{"formula": "Cu2ZnBr2I2", "sg": "P1, #1", "xc": "DFT (PBEsol)", "remark": "without LO-TO splitting", "top zone-centre optical mode [cm^-1]": 198}
{"formula": "Li4ZnP2 (lithium zinc phosphide)", "sg": "R-3m, #166", "xc": "MACE-MPA-0 (machine-learned potential)", "remark": "without LO-TO splitting", "top zone-centre optical mode [cm^-1]": 397}
{"formula": "CoAgAl", "sg": "P3m1", "xc": "EAM (force field)", "remark": "without LO-TO splitting", "top zone-centre optical mode [cm^-1]": 298}
{"formula": "Mg-Zn-Ga compound Mg6ZnGa2", "sg": "P-62m, #189", "xc": "SevenNet-l3i5 (machine-learned potential)", "remark": "without LO-TO splitting", "top zone-centre optical mode [cm^-1]": 219}
{"formula": "Sn2Hg2Se3Te", "sg": "R3m, #160", "xc": "PET-OMat-S (machine-learned potential)", "remark": "without LO-TO splitting", "top zone-centre optical mode [cm^-1]": 163}
{"formula": "Sr-Ni-In compound SrNi2In2", "sg": "C2/m, #12", "xc": "HSE06 hybrid DFT", "remark": "without LO-TO splitting", "top zone-centre optical mode [cm^-1]": 213}
{"formula": "Ca4Ti3O10 (calcium titanium oxide)", "sg": "I4/mmm, #139", "xc": "rigid-ion Morse (force field)", "remark": "without LO-TO splitting", "top zone-centre optical mode [cm^-1]": 760}
{"formula": "C2H3P", "sg": "Cmc21", "case": "at 4.5 GPa", "xc": "PBEsol+D3(BJ)", "remark": "without LO-TO splitting", "top zone-centre optical mode [cm^-1]": 2925}